Computed values

| compound | space group | theory | result |
|---|---|---|---|
| TaNi15Zn4 | P4/mmm, No. 123 | DFT-r2SCAN | Ta 5d orbital occupancy per atom 4.2; DOS-weighted average of E − E_F over occupied Ta 5d states -3.58 eV; Ni 3d orbital occupancy per atom 8.9; DOS-weighted average of E − E_F over occupied Ni 3d states -1.95 eV; Zn 3d orbital occupancy per atom 10; DOS-weighted average of E − E_F over occupied Zn 3d states -7.24 eV |
| Sm2Zn(SO4)2(TeO3)2 | P-1 | DFT-r2SCAN | Te 5p orbital occupancy per atom 1.9; tellurium 5p band centre (filled states only, valence band top at zero) -3.82 eV; S 3p orbital occupancy per atom 1.2; sulfur 3p band centre (filled states only, valence band top at zero) -6.52 eV; O 2p orbital occupancy per atom 4.9; oxygen 2p band centre (filled states only, valence band top at zero) -2.78 eV |
| Cd2OSe | Pnma, No. 62 | DFT-r2SCAN | Cd 4d orbital occupancy per atom 9.9; DOS-weighted average of E − E_F over occupied Cd 4d states -7.87 eV; O 2p orbital occupancy per atom 5.3; DOS-weighted average of E − E_F over occupied O 2p states -2.84 eV; Se 4p orbital occupancy per atom 5.2; DOS-weighted average of E − E_F over occupied Se 4p states -2.14 eV |
| C16H15N3O2 | Cc, No. 9 | r²SCAN+rVV10 | C 2p orbital occupancy per atom 2.8; carbon 2p band centre (filled states only, valence band top at zero) -5.41 eV; H 1s orbital occupancy per atom 0.7; hydrogen 1s band centre (filled states only, valence band top at zero) -6.20 eV; O 2p orbital occupancy per atom 4.2; oxygen 2p band centre (filled states only, valence band top at zero) -5.04 eV |
| C30H28CuN8O6S2 | P-1, No. 2 | r²SCAN+rVV10 | N 2p orbital occupancy per atom 3.2; nitrogen 2p band centre (filled states only, valence band top at zero) -5.34 eV; H 1s orbital occupancy per atom 0.7; hydrogen 1s band centre (filled states only, valence band top at zero) -6.07 eV; S 3p orbital occupancy per atom 4.3; sulfur 3p band centre (filled states only, valence band top at zero) -1.69 eV |
| LiMnCl4 | P-1 | r²SCAN+U+rVV10 | Mn 3d orbital occupancy per atom 5.1; manganese 3d band centre (filled states only, valence band top at zero) -3.41 eV; Cl 3p orbital occupancy per atom 5.5; chlorine 3p band centre (filled states only, valence band top at zero) -1.78 eV |
| Cu4O(PO4)2 | Pnma, No. 62 | r²SCAN+U | Cu 3d orbital occupancy per atom 9.2; copper 3d band centre (filled states only, valence band top at zero) -3.30 eV; P 3p orbital occupancy per atom 1.0; phosphorus 3p band centre (filled states only, valence band top at zero) -5.63 eV; O 2p orbital occupancy per atom 5.1; oxygen 2p band centre (filled states only, valence band top at zero) -3.39 eV |
| Mg2MoRu | P4mm | DFT-r2SCAN | Mo 4d orbital occupancy per atom 5.5; DOS-weighted average of E − E_F over occupied Mo 4d states -2.44 eV; Ru 4d orbital occupancy per atom 7.5; DOS-weighted average of E − E_F over occupied Ru 4d states -2.88 eV |
| La5CoRh | P21/m | DFT-r2SCAN | La 5d orbital occupancy per atom 2.2; DOS-weighted average of E − E_F over occupied La 5d states -1.49 eV; La 4f orbital occupancy per atom 0.2; DOS-weighted average of E − E_F over occupied La 4f states -1.56 eV; Co 3d orbital occupancy per atom 7.9; DOS-weighted average of E − E_F over occupied Co 3d states -1.73 eV |
| HgGa4Sb4Se | R3m, No. 160 | r²SCAN+rVV10 | Hg 5d orbital occupancy per atom 9.9; mercury 5d band centre (filled states only, valence band top at zero) -7.18 eV; Ga 4s orbital occupancy per atom 1.1; gallium 4s band centre (filled states only, valence band top at zero) -7.05 eV; Ga 4p orbital occupancy per atom 2.0; Sb 5s orbital occupancy per atom 1.4 |
| LaAu2Al | Pnma, No. 62 | DFT-r2SCAN | Al 3p orbital occupancy per atom 2.4; DOS-weighted average of E − E_F over occupied Al 3p states -3.03 eV |
| ScTi2Ga4 | I4/mmm, No. 139 | DFT-r2SCAN | Sc 3d orbital occupancy per atom 1.8; DOS-weighted average of E − E_F over occupied Sc 3d states -1.57 eV; Ti 3d orbital occupancy per atom 3.0; DOS-weighted average of E − E_F over occupied Ti 3d states -1.61 eV; Ga 4s orbital occupancy per atom 1.1; DOS-weighted average of E − E_F over occupied Ga 4s states -6.83 eV |
| Y2Co3 | Cmce, No. 64 | DFT-r2SCAN | Y 4d orbital occupancy per atom 2.2; DOS-weighted average of E − E_F over occupied Y 4d states -2.09 eV; Co 3d orbital occupancy per atom 7.8; DOS-weighted average of E − E_F over occupied Co 3d states -2.32 eV |
| MgHg3Te4 | P-43m, No. 215 | r²SCAN+rVV10 | Hg 5d orbital occupancy per atom 10; mercury 5d band centre (filled states only, valence band top at zero) -6.79 eV; Te 5s orbital occupancy per atom 1.9; tellurium 5s band centre (filled states only, valence band top at zero) -11.05 eV; Te 5p orbital occupancy per atom 5.0; tellurium 5p band centre (filled states only, valence band top at zero) -2.17 eV |
| Sc2CrFe5B2 | P42_12, No. 90 | DFT-r2SCAN | B 2p orbital occupancy per atom 2.9; DOS-weighted average of E − E_F over occupied B 2p states -3.59 eV |
| YAu2Ga3 | C2/m, No. 12 | DFT-r2SCAN | Ga 4p orbital occupancy per atom 2.2; DOS-weighted average of E − E_F over occupied Ga 4p states -3.55 eV |